compound; space group; case; theory; result
B4CO4; I-4, No. 82; pressurized to 5 GPa; r²SCAN; "softest optical mode frequency at q = 0 (negative if unstable) 496.3 1/cm; average lattice thermal conductivity at room temperature 160.1 W/(m K); lattice thermal conductivity κ⊥ (normal to c) at room temperature 161.9 W/(m K); c-axis lattice thermal conductivity at room temperature 156.4 W/(m K); orientation-averaged phonon thermal conductivity at room temperature for isotopically pure material 170.8 W/(m K)"
Cs2PbClI5; I4mm, No. 107; -; r²SCAN; "calculated density 4.669 g cm⁻³; nearest-neighbor distance averaged over all atoms 3.153 Å; lattice constant a 8.315 Å; cell parameter along the c axis 11.76 Å; mean nearest-neighbor distance dNN(I) 2.979 Å"